Simulation summary

- AlB4N5 (I-4m2): PBEsol theoretical electronic band gap 3.09 eV
- RbZnAs (P63/mmc): HSE06 theoretical electronic band gap 0.97 eV